## orthorhombic gold molybdenum oxide (Au<sub>2</sub>MoO<sub>4</sub>) [C222, orthorhombic]
the learned potential PET-MAD, at its own relaxed structure and not DFT's results
V<sub>0</sub> (MLIP-relaxed structure): 16.11 Å3/atom
MLIP formation energy (MLIP-relaxed structures): -1.103 eV atom⁻¹
MLIP energy above competing phases (MLIP-relaxed structures): 108 meV per atom

## cubic Ni-Zn compound NiZn<sub>3</sub> [Fm-3m, cubic]
the learned potential PET-OMATPES, at its own relaxed structure and not DFT's results
V<sub>0</sub> (MLIP-relaxed structure): 12.60 Å3/atom
MLIP formation energy (MLIP-relaxed structures): -0.136 eV atom⁻¹
MLIP energy above competing phases (MLIP-relaxed structures): 63 meV per atom

## triclinic strontium ruthenium antimonide (Sr<sub>3</sub>RuSb<sub>3</sub>) [P-1, triclinic]
the learned potential PET-MAD, at its own relaxed structure and not DFT's results
V<sub>0</sub> (MLIP-relaxed structure): 31.56 Å3/atom
MLIP formation energy (MLIP-relaxed structures): -0.898 eV atom⁻¹
MLIP energy above competing phases (MLIP-relaxed structures): 111 meV per atom

## monoclinic niobium cobalt silicide (Nb<sub>4</sub>Co<sub>9</sub>Si<sub>4</sub>) [P2<sub>1</sub>/m, monoclinic]
the learned potential PET-OMATPES, at its own relaxed structure and not DFT's results
V<sub>0</sub> (MLIP-relaxed structure): 12.69 Å3/atom
MLIP formation energy (MLIP-relaxed structures): -0.384 eV atom⁻¹
MLIP energy above competing phases (MLIP-relaxed structures): 93 meV per atom